Ca2CuFeO3Se (P4/nmm), (100) surface, 5.7 Å film by DFT-PBEsol (remark: doubtful) → near-E_F spin polarization -42.08 %